DFT results

formula	case	theory	remark	unrelaxed binding energy of H (cost of removal as a neutral atom, all atoms fixed) [eV]
p(2×2)-reconstructed Si(100) slab (initially adsorbate-free, tilted dimers) with HF added at an areal density of 5.1 nm⁻²	recoil ejection of H from the surface, outermost H coordinated to 1 Si of the surface, kicked straight out along the normal, lateral cell area 1.18 nm², 0 K	RPBE on r²SCAN geometries	the same calculation in r2SCAN missed its lab check on differences between elements' cohesive energies	3.34